Simulation summary

When Sr2Cu2O5 [P2/m] is calculated with PBEsol, the cell volume per atom is 12.1 Å^3/atom.
We ran r²SCAN on rhombohedral ordered CoIn0.2Ga0.8 [R-3m, rhombohedral] and found that its cell volume per atom is 12.4 Å^3/atom.
When Y3NiAl5 [P-62m] is calculated with r²SCAN, the cell volume per atom is 20.0 Å^3/atom.
We ran PBE on orthorhombic DyPdSn2 [Cmcm, orthorhombic] and found that its cell volume per atom is 23.0 Å^3/atom.